First-principles data

Formula	Case	Method	Remark	Result
NH2-covered α-cristobalite SiO2(101) (4.9 groups per 100 Å²)	reaction N-H* + SiMe3(NMe2) → N-SiMe3* + HNMe2 (first ligand exchange), lateral cell area of 1.63 nm²	r2SCAN+rVV10	this method missed its lab check on barriers; the surface is metastable, as it has a lower form	forward reaction barrier from the adsorbed state 1.30 eV; apparent activation energy (TS relative to the separated reactants) 0.66 eV; reverse activation barrier measured from the adsorbed final state 1.50 eV; overall kinetic barrier for reaction and desorption (largest cumulative climb between any state and a later one) 1.30 eV
bare Si(100), with buckled dimers (p(2×2))	reaction Ge2H6 → GeH3* + GeH3*, 1.18 nm² cell	HSE06-D3(BJ)//r2SCAN+rVV10	r2SCAN+rVV10 missed its lab check on barriers; a lower path may exist	transition-state energy relative to the adsorbed state 0.79 eV; apparent barrier (transition state vs. separated reactants) -0.13 eV
a-Si3N4 surface bearing 4.3 NH2 groups and 4.3 NH groups per nm²	reaction N-H* + AlH3(NMe3) → N-AlH2(NMe3)* + H2 (AlH3(NMe3) = trihydrido(trimethylamine)aluminium), slab cell with a surface area of 1.16 nm²	optB88-vdW//r2SCAN+rVV10	r2SCAN+rVV10 missed its lab check on barriers; its edge-sharing tetrahedra may be unusually reactive; one patch of a glass that a learned potential made; the slab has a lower form	transition-state energy relative to the adsorbed state 1.35 eV; apparent barrier (transition state vs. separated reactants) 0.20 eV